{"compound": "the gas-phase protolysis MoO2F2 + N2H4 → MoO2(NH2NH)F + HF", "method": "ωB97X-D3(BJ)", "activation entropy ΔS‡ at 298 K and 1 bar for the singlet pathway from isolated reactants [J/(mol K)]": -173.2, "zero-point energy of the singlet transition state relative to the separated reactants [kJ/mol]": -3.9}
{"compound": "gas-phase reaction Al(CH3)3 + Si(OH)(OSiH3)3 → Al(OSi(OSiH3)3)(CH3)2 + CH4", "system": "second reactant: a molecular model of a lone silanol; surface modeled: silica", "method": "ωB97X-D3(BJ)", "activation entropy ΔS‡ at 298 K and 1 bar for the singlet pathway from isolated reactants [J/(mol K)]": -207.0, "zero-point energy of the singlet transition state relative to the separated reactants [kJ/mol]": -0.3}
{"compound": "the gas-phase reaction Mo(N(CH3)2)4 + SiH3OH → Mo(N(CH3)2)3(OSiH3) + HN(CH3)2", "system": "second reactant: a molecular model of a lone silanol, in its smallest model; surface modeled: silica", "method": "ωB97X-D3(BJ)", "activation entropy ΔS‡ at 298 K and 1 bar for the singlet pathway from isolated reactants [J/(mol K)]": -173.0, "zero-point energy of the singlet transition state relative to the separated reactants [kJ/mol]": 1.1}
{"compound": "gas-phase reaction Ru(chd)(CO)2 + Si(OH)(OSiH3)3 → RuH(OSi(OSiH3)3)(chd)(CO)2", "system": "second reactant: a molecular model of a lone silanol; surface modeled: silica; chd: 1,3-cyclohexadiene", "method": "ωB97X-D3(BJ)", "activation entropy ΔS‡ at 298 K and 1 bar for the singlet pathway from isolated reactants [J/(mol K)]": -227.5, "zero-point energy of the singlet transition state relative to the separated reactants [kJ/mol]": -5.7}
{"compound": "the gas-phase protolysis AlH(CH3)2 + HI → AlH(CH3)I + CH4", "method": "ωB97X-D3(BJ)", "activation entropy ΔS‡ at 298 K and 1 bar for the singlet pathway from isolated reactants [J/(mol K)]": -144.5, "zero-point energy of the singlet transition state relative to the separated reactants [kJ/mol]": 4.2}
{"compound": "gas-phase oxidative addition Ru(chd)(CO)2 + CH4 → RuH(CH3)(chd)(CO)2", "system": "chd: 1,3-cyclohexadiene", "method": "ωB97X-D3(BJ)", "activation entropy ΔS‡ at 298 K and 1 bar for the singlet pathway from isolated reactants [J/(mol K)]": -143.6, "zero-point energy of the singlet transition state relative to the separated reactants [kJ/mol]": -0.9}
{"compound": "bimolecular gas-phase exchange Si(OCH3)4 + Al(CH3)3 → Si(CH3)(OCH3)3 + Al(CH3O)(CH3)2", "method": "ωB97X-D3(BJ)", "activation entropy ΔS‡ at 298 K and 1 bar for the singlet pathway from isolated reactants [J/(mol K)]": -223.2, "zero-point energy of the singlet transition state relative to the separated reactants [kJ/mol]": 12.4}
{"compound": "the gas-phase oxidative addition WCp2 + H2 → WH2Cp2", "method": "ωB97X-D3(BJ)", "transition-state entropy relative to the separated reactants at 298 K and 1 bar for the triplet pathway [J/(mol K)]": -110.9, "zero-point energy contribution to the activation enthalpy relative to the separated reactants on the triplet pathway [kJ/mol]": 11.2}